Computed values

HgPb3S4 (P-43m, No. 215)
functional: N12-SX
electron effective mass: 0.26 electron masses

TiMnSn2O8 (Immm, No. 71)
functional: r²SCAN
electron effective mass: 0.43 electron masses